Within r2SCAN + Landauer transport, Mn-decorated Σ3 (111)[1-10] STGB of BCC Mo (substituting for Mo, 5.82 solute atoms per nm²) (remark: this method missed its lab check on pure metals' clean boundaries; the functionals differ widely on the added resistance; what a magnetic solute adds depends strongly on the functional; the functionals differ on the solute's moment; may not be converged) is found to have a spin-up RA product of 1.67 fΩ m² and an AR_↓ of 1.89 fΩ m².
Within PBEsol + Landauer transport, Ni at the Σ5 (210)[001] symmetric tilt grain boundary in fcc Rh (substituting for Rh, 1.24 solute atoms per nm²) (remark: the same calculation in r2SCAN missed its lab check on pure metals' clean boundaries; what a magnetic solute adds depends strongly on the functional; the functionals differ on the solute's moment; may not be converged; its magnetic state is unsure) is found to have a spin-up RA product of 0.697 fΩ m² and an AR_↓ of 0.697 fΩ m².